Calculated properties

Q: What does PBEsol on HSE06 geometries give for a complex of Ga on a lattice site and a C interstitial defect (Ga_Si–C_i) in silicon (charge 0, spin 1/2, about C2v symmetry, nucleus: Si with 4 Si at 2.35 to 2.36 Å, 8.95 Å from the atom with the most spin, mean of 4 alike) (remark: rough, as it's sensitive to the k-mesh; the isotropic part lacks core polarization)?
A: The ²⁹Si a_iso is -5.98 MHz and the silicon-29 dipolar hyperfine coupling constant (A∥ − A_iso)/2 is -0.21 MHz.

Task: estimate the r2SCAN on HSE06 geometries result for a complex of a F atom occupying a C lattice site and a P atom occupying a Si lattice site (FC–PSi) in 4H-silicon carbide (4H polytype, charge +1, spin 1/2, on the hexagonal site of Si and the quasi-cubic site of C, about C1 symmetry, nucleus: Si with 4 C at 1.88 to 1.89 Å, 2.94 Å from the atom with the most spin) (remark: the isotropic part lacks core polarization).
Answer: ²⁹Si a_iso -38.5 MHz and silicon-29 dipolar hyperfine coupling constant (A∥ − A_iso)/2 -2.60 MHz